DFT results

Within HSE06 ΔSCF on r2SCAN geometries, an In atom (neighbours O at 2.10, 2.14, 2.21, 2.27, 2.33 and 2.45 Å; nearest metal In at 3.15 Å) in a-InGaZnO4 obtained at a quenching rate of 270 K ps⁻¹ (defect-free, quenched sample 6) (remark: not checked against measurements; a learned potential made the glass) is found to have a core-level In 3d binding-energy shift (relative to its element's mean in the defect-free film) of 0.24 eV.